Simulation summary

With r2SCAN, we obtain for Cu₁₀Ge₃ [P6₃] a NN Cu–Cu separation of 2.44 Å and a nearest-neighbour bond length d(Cu–Ge) of 2.46 Å. With r2SCAN, we obtain for Mn₂Rh₃Ir₃ [Pmmm] a mean Bader charge on manganese atoms of 0.98 e, a mean Bader charge on rhodium atoms of -0.19 e and a mean Bader charge on iridium atoms of -0.46 e.